single gas-phase pair of neutral Cd and Hf atoms, lowest-lying state found, central collision (b = 0), energy in the centre-of-mass frame; scalar-relativistic Hartree-Fock (remark: not checked against measurements; lacks spin-orbit coupling, which matters here); minimum internuclear distance at a collision energy of 1 eV 2.640 Å; minimum internuclear distance at a collision energy of 3 eV 2.247 Å; minimum internuclear distance at a collision energy of 10 eV 1.858 Å; minimum internuclear distance at a collision energy of 30 eV 1.532 Å; minimum internuclear distance at a collision energy of 100 eV 1.218 Å
single gas-phase pair of neutral Al and Pd atoms, lowest-lying state found, central collision (b = 0), energy in the centre-of-mass frame; scalar-relativistic r2SCAN (remark: not checked against measurements); minimum internuclear distance at a collision energy of 1000 eV 0.521 Å; minimum internuclear distance at a collision energy of 3000 eV 0.3512 Å
single gas-phase pair of neutral Co and Hf atoms, lowest-lying state found, central collision (b = 0), energy in the centre-of-mass frame; scalar-relativistic MP2 (remark: not checked against measurements; lacks spin-orbit coupling, which matters here; far from CCSD(T), as second order isn't enough); minimum internuclear distance at a collision energy of 1 eV 1.459 Å; minimum internuclear distance at a collision energy of 3 eV 1.429 Å; minimum internuclear distance at a collision energy of 10 eV 1.352 Å
single gas-phase pair of neutral Ne and Ti atoms, lowest-lying state found, central collision (b = 0), energy in the centre-of-mass frame; scalar-relativistic PBE0 (remark: not checked against measurements); minimum internuclear distance at a collision energy of 1 eV 1.914 Å; minimum internuclear distance at a collision energy of 3 eV 1.626 Å; minimum internuclear distance at a collision energy of 10 eV 1.355 Å; minimum internuclear distance at a collision energy of 30 eV 1.103 Å; minimum internuclear distance at a collision energy of 100 eV 0.808 Å; minimum internuclear distance at a collision energy of 300 eV 0.588 Å